## Ir(111) surface with a 1/4 ML (2×2) oxygen overlayer in fcc hollow sites, Al atom (bonded to 3 H and N) of intact adsorbed AlH3(NMe3), surface coverage 0.98 nm⁻²
r2SCAN+rVV10 results
remark: at best metastable, as a reacted form is lower
Al–H bond length: 1.60 Å
Al–N bond length: 2.08 Å
height above the topmost non-hydrogen atom of the adsorbate-free surface: 4.6 Å